We ran HSE06 on an O vacancy (charge +1; the missing O was bonded to 2 In and 1 Ga; nearest metals In at 2.4 Å, In at 2.5 Å, Ga at 3.1 Å, Ga at 3.1 Å and In at 3.5 Å) in low-density amorphous InGaZnO$_{4}$ (5.24 g/cm³) (remark: not checked against measurements; a learned potential made the glass) and found that its energy relative to the average of the states with one more and one fewer electron (positive means this form is never stable) is 0.26 eV. When silver impurity at the Σ5 (310)[001] symmetric tilt boundary in fcc rhodium (1.09 solute atoms per nm²) is calculated with PBEsol (remark: the same calculation in r2SCAN missed its lab check), the minimum segregation energy over all sites, relative to the most stable bulk Rh site (negative if bound) is -0.72 eV. We ran ωB97M-V//r2SCAN+rVV10 on the reaction SiMe3Cl → SiMe3* + Cl* (SiMe3Cl = chlorotrimethylsilane) on a-HfO$_{2}$ (6.7 OH/nm²) (1.19 nm² cell) (remark: r2SCAN+rVV10 missed its lab check on barriers; a lower path may exist; one patch of a glass that a learned potential made) and found that its activation barrier from the adsorbed state is 0.96 eV and its ΔE‡ relative to the separated reactants is 0.02 eV. We ran r2SCAN+rVV10 on tetragonal (P42/nmc) Hf$_{0.5}$Zr$_{0.5}$O$_{2}$ doped with La on 6.25% of the cation sites, with compensating vacancies on 1.56% and uncompensated vacancies on 3.12% of the O sites (stress-free, one quasi-random Hf15Zr15La2O61 cell) (remark: not checked against measurements; the tetragonal cell is distorted, and is tetragonal only on average) and found that its computed band gap (counting any defect levels) is 1.4 eV. We ran r2SCAN+rVV10 on a ferroelectric Pca2_1 Hf$_{0.5}$Zr$_{0.5}$O$_{2}$(001) film sandwiched between O-terminated RuO$_{2}$(100) electrodes under short-circuit conditions (8 cation planes thick, ordered alloy, rutile RuO2 strained to fit the film, abrupt single-domain model, polarization counted from cubic fluorite, at the interface that the polarization points toward) (remark: not checked against measurements; the film became distorted at an interface; the film reconstructed here) and found that its number of contacts from film Zr to electrode O, normalized by interface area is 6.3 per nm², its minimum Zr(film)–O(electrode) interatomic distance d$_{min}$ is 2.04 Å, its mean separation of film Zr and electrode O atoms in contact across the interface is 2.21 Å, its number of contacts from film Hf to electrode Ru, normalized by interface area is 7.6 per nm², its minimum Hf(film)–Ru(electrode) interatomic distance d$_{min}$ is 2.68 Å and its mean separation of film Hf and electrode Ru atoms in contact across the interface is 3.33 Å. When a Si atom (bonded to 3 O at 1.63 to 1.65 Å and 1 Si at 2.41 Å; 1.5 Å from the defect's centre; 1.3 Å into the amorphous SiO2 from the interface) at an O vacancy (charge 0; 2.7 Å into the amorphous SiO2 from the interface) in a stack of Si$_{0.75}$Ge$_{0.25}$(001)/SiO$_{2}$ heterostructure with the Si$_{0.75}$Ge$_{0.25}$ epitaxially strained to Si is calculated with HSE06 ΔSCF (remark: atoms' shifts narrowly missed their lab check; one small model of the interface; the alloy is an ordered stand-in; the frozen core made Si's shifts 12% too large in test molecules; includes this model's interface dipole), the shift in the silicon 2p core-electron binding energy from its mean inside the pristine Si$_{0.75}$Ge$_{0.25}$ is 3.13 eV. When adsorbed Co cluster of size n = 3 on Cu(100) (lowest form found, unreacted with the surface) is calculated with r2SCAN+rVV10 (remark: this method missed its lab check; the reference is hcp Co, though this method puts fcc lower), the energy per atom relative to the bulk metal is 1.15 eV. We ran transition-state theory on r2SCAN+rVV10 on the reaction HfCpCl3 → Hf(C5H5)Cl2* + Cl* (HfCpCl3 = trichloro(cyclopentadienyl)hafnium) on amorphous Ta2O5 with 4.7 OH per nm² (1.27 nm² cell, gas at 10 Pa) (remark: this method missed its lab check on sticking probabilities; includes a surface proton's move; one patch of a glass that a learned potential made; the product can fall back, so it assumes a further step that takes 1 s; the saddle may be that of another motion; the slab has a lower form) and found that its lg(r$_{net}$ / s⁻¹) per site, competing pathways excluded, T = 150 °C is -3.5, its lg(r$_{net}$ / s⁻¹) per site, competing pathways excluded, T = 250 °C is -2.7, its lg(r$_{net}$ / s⁻¹) per site, competing pathways excluded, T = 350 °C is -2.2 and its lg(r$_{net}$ / s⁻¹) per site, competing pathways excluded, T = 450 °C is -3.1. When gas-phase NbF$_{5}$(NH$_{3}$) fragmenting into NbF$_{4}$(NH$_{3}$) and atomic fluorine is calculated with B2GP-PLYP-D3(BJ)//ωB97X-D3(BJ) (remark: not checked against measurements), the BDE(0 K) is 5.47 eV. We ran CCSD(T)//ωB97X-D3(BJ) on the gas-phase dissociation GeMeCl → GeMe + Cl (remark: not checked against measurements) and found that its BDE(0 K) is 4.13 eV. When the cyclic adsorbate cyclo[C(CF$_{3}$)CHC(CF$_{3}$)OSiHO] on an Ir(111) slab is calculated with optB88-vdW//rev-vdW-DF2 (remark: the same calculation in rev-vdW-DF2 missed its lab check), the formation energy referenced to gas-phase HF, CH$_{4}$, H$_{2}$O, SiH$_{4}$ and H$_{2}$ is 5.39 eV. When the reaction Mo(CO)5* + H2 → Mo(CO)5(H2) (which leaves the surface) on TiN(111), with a full layer of O in the places of the next N, and H on one O in three, carrying the product of Mo(CO)6 → Mo(CO)5* + CO (0.93 nm² cell) is calculated with optB88-vdW//r2SCAN+rVV10 (remark: not checked against measurements; a structure isn't fully relaxed; the precursor's own reaction is doubtful), the overall reaction energy, separated reactants to separated products is 0.85 eV and the energy required to desorb the gaseous product is 0.71 eV.